crystal & symmetry & theory & heat of formation [eV per atom] \\
\hline
Al$_{2}$ScLaO$_{6}$ & I$\bar{4}$2m & DFT (r2SCAN) & -3.54 \\